First-principles data

The (1 1 0) surface of thortveitite-type magnesium diarsenate (10.2 Å film) was studied in r2SCAN+rVV10, where its electron affinity χ equals 3.91 eV.